First-principles data

crystal & theory & remark & harmonic free energy of adsorption at 10 Pa (200 °C) [eV] & harmonic free energy of adsorption at 10 Pa (300 °C) [eV] & harmonic free energy of adsorption at 10 Pa (400 °C) [eV] \\
\hline
NHNH on N/Ti-terminated TiN(100) & rev-vdW-DF2 & this method missed its lab check on binding energies & -0.76 & -0.50 & -0.25 \\